Calculated properties

With DFT-PBEsol, we obtain for the band of the symmetric Si-C stretch of CH3 bonded to Si (mixed with the motion of the slab's own bonds; one mode per cell) at the reacting site after the step SiMe3(NMe2) → SiMe3* + NMe2* on bare α-quartz SiO2(0001), closed by siloxane bridges (1.4 nm² cell) (remark: not checked against measurements; the product may have lower forms; less sure, as it couples to atoms that were held) an infrared intensity (per cell, field normal to the surface) of 10 km/mol.